Calculated properties

compound & case & functional & remark & ⁹¹Zr nuclear quadrupole coupling constant (NQCC) [MHz] & local spin population from Voronoi analysis [electrons] \\
\hline
monoclinic ZrO2 & Sr(Zr), charge -1, spin 1/2, about C1 symmetry, nucleus: Zr with 7 O at 2.05 to 2.25 Å, 3.14 Å from the atom with the most spin & DD-PBE0 on HSE06 geometries & this charge is never the stable one & -20.5 & -0.004 \\